Calculated properties

With HSE06, we obtain for a substitutional F impurity at the O site (F_O) in CaTe3O8 in C2/c, monoclinic (Wyckoff position 8f (0.1, 0.24, 0.12)) a trap level E_t − E_v (+1/-1) of 2.24 eV and a trap depth E_c − E_t (+1/-1) of 1.46 eV.
Calculations on the Ge self-interstitial (Ge_i) in β-germanium nitride in P63/m, hexagonal with DD-RSH-CAM (remark: further charges may be stable) yield a trap level E_t − E_v (+1/0) of 4.26 eV and a trap depth E_c − E_t (+1/0) of 0.17 eV.
Calculations on a substitutional N impurity at the O site (N_O) in double perovskite barium indium tantalate with r2SCAN with HSE06 band edges yield a trap level E_t − E_v (+3/+2) of 0.70 eV, a trap depth E_c − E_t (+3/+2) of 5.18 eV, a trap level E_t − E_v (+2/+1) of 1.29 eV, a trap depth E_c − E_t (+2/+1) of 4.59 eV, a trap level E_t − E_v (+1/0) of 1.46 eV and a trap depth E_c − E_t (+1/0) of 4.42 eV.
With r2SCAN with HSE06 band edges, we obtain for a substitutional Mg impurity at the Na site (Mg_Na) in NaY(PO4)F in C2/m, monoclinic a trap level E_t − E_v (+1/0) of 6.43 eV, a trap depth E_c − E_t (+1/0) of 1.09 eV, a trap level E_t − E_v (0/-1) of 6.87 eV and a trap depth E_c − E_t (0/-1) of 0.65 eV.